La2AgAu3Si4 [P-4m2, no. 115] by DFT (r2SCAN) -> PDOS(E_F) of lanthanum 5d orbitals per eV per atom of La 0.40, PDOS(E_F) of lanthanum 4f orbitals per eV per atom of La 0.083, PDOS(E_F) of silver 4d orbitals per eV per atom of Ag 0.074, PDOS(E_F) of gold 5d orbitals per eV per atom of Au 0.092, PDOS(E_F) of silicon 3p orbitals per eV per atom of Si 0.27
Ra2B2O5 [P-1] by DFT (r2SCAN) -> r²SCAN bandgap excluding SOC 4.01 eV
Bi3ScCr2O12 [C2/c, no. 15] by DFT (r2SCAN) -> B/G ratio 2.04, longitudinal acoustic velocity 4.24 km s⁻¹, sound velocity v_T (shear mode) 2.31 km s⁻¹, Debye velocity 2.57 km s⁻¹, θ_Debye 320 K, minimum phonon thermal conductivity 0.86 W m⁻¹ K⁻¹
W2Ni21B6 [Fm-3m, no. 225] by DFT (r2SCAN) -> n(W 5d) per atom summed over filled states 4.9, W 5d-band center vs. E_F (occupied states) -3.62 eV, n(Ni 3d) per atom summed over filled states 8.8, Ni 3d-band center vs. E_F (occupied states) -2.38 eV, n(B 2p) per atom summed over filled states 2.8, B 2p-band center vs. E_F (occupied states) -4.97 eV